When a neutral H interstitial in AlB2-type MnB2 in P6/mmm (24-atom cell, Mn-rich) is calculated with PET-OMat-S (machine-learned potential), the E_form is 2.28 eV.

We ran GGA-PBEsol on a neutral Hg-on-Zn antisite (site 4 of 4) in HgZn4S3Se2 in Cm (30-atom cell, from the pure elements) and found that its E_form is 1.32 eV.

When the neutral N vacancy (V_{N}) (next to 4 In and 2 Sc) in ordered Sc₀.₅In₀.₅N in Pmmn (32-atom supercell, referenced to the pure elements) is calculated with r²SCAN, the E_form is 2.87 eV.

When a neutral C interstitial in WTi3C4 in R-3m (32-atom cell, from the pure elements) is calculated with r²SCAN, the E_form is 4.96 eV.

We ran r2SCAN+D3(BJ) on the neutral Te vacancy (V_{Te}) in zincblende cadmium telluride (32-site supercell, μ_Cd at the Cd-rich limit) (remark: doubtful: it includes the strain energy of another functional's geometry) and found that its E_form is 2.13 eV.

We ran GGA-PBEsol on neutral Hf on the vanadium site (Hf_{V}) in cubic Laves phase HfV₂ (24-site supercell, μ_V at the V-rich limit) and found that its E_form is 0.60 eV.

We ran r²SCAN on neutral Zr on the Ti site (Zr_{Ti}) in Ba₃O₉Ti₂Zr in Amm2 (30-atom supercell, referenced to the pure elements) and found that its E_form is -0.87 eV.

When a neutral O interstitial (Oᵢ) in ordered Cd₀.₅Zn₀.₅S in P-4m2 (32-atom supercell, referenced to the pure elements) is calculated with PBE+D3 (remark: doubtful: it includes the strain energy of another functional's geometry), the E_form is 0.28 eV.

When a neutral O vacancy (site 3 of 3) in a sheet of H2Al2SO3 (32-atom cell, from the pure elements) is calculated with GGA-PBEsol, the E_form is 4.38 eV.

When the neutral Co vacancy (V_{Co}) in Co₂Fe₃Ni in Cmmm (24-atom supercell, referenced to the pure elements) is calculated with GGA-PBE, the E_form is 1.44 eV.

When neutral Se on the S site (Se_{S}) in ordered WS₀.₅Se₁.₅ in P-6m2 (36-atom supercell, referenced to the pure elements) is calculated with PBE+D3(BJ), the E_form is 0.52 eV.

We ran PBE+D3 on the neutral Cd vacancy (V_{Cd}) (5-fold site) in tricadmium silicate in P4/nmm (36-atom supercell, referenced to the pure elements) (remark: doubtful: it includes the strain energy of another functional's geometry) and found that its E_form is 5.29 eV.